saddle point for the gas-phase TaI5 + CH3SH → Ta(CH3S)I4 + HI protonolysis reaction, singlet PES | ωB97X-D3(BJ) | breaking Ta–I bond length 3.06 angstrom | MBO of the breaking Ta–I bond 0.51 | breaking H–S bond length 1.97 angstrom | MBO of the breaking H–S bond 0.18 | r(Ta–S) for the bond being formed 2.46 angstrom | MBO(Ta···S) for the bond being formed 1.00